{"compound": "MgZr2N3Br", "space_group": "P4/mmm", "method": "PET-OMAD-S (machine-learned potential)", "elastic constant C44 [GPa]": 37.47, "ν (Hill average)": 0.274}
{"compound": "HfTeF2", "space_group": "P4/mmm, no. 123", "method": "DFT-PBEsol", "elastic constant C44 [GPa]": 22.00, "ν (Hill average)": 0.299, "longitudinal sound velocity vl (polycrystalline) [km/s]": 4.808, "transverse sound velocity vt of the polycrystalline aggregate [km/s]": 2.574, "Debye characteristic temperature from elastic data [K]": 300.8}